A Sb-vacancy complex (V(Si)–Sb(Si)) in silicon (charge 0, spin 1/2, about Cs symmetry) was studied in DD-PBE0 on HSE06 geometries (remark: the ground state is unsure), where its net spin on all the Sb atoms equals 0.02 electrons and its net spin on all the Si atoms equals 0.98 electrons.